First-principles data

Task: estimate the r2SCAN result for LaCu2InO5 (space group Pc, monoclinic).
Answer: site magnetic moment (max.) 0.64 μB, μ_0M 0.00 T and energy of the lowest non-ferromagnetic order relative to the ferromagnetic state -1 meV per magnetic atom

Q: What does r2SCAN give for MnFe4 (space group Fmmm, orthorhombic)?
A: The site magnetic moment (max.) is 3.25 μB, the μ_0M is 0.00 T, the absolute value of the spin polarization at E_F is 0.00 % and the energy of the lowest non-ferromagnetic order relative to the ferromagnetic state is -9 meV per magnetic atom.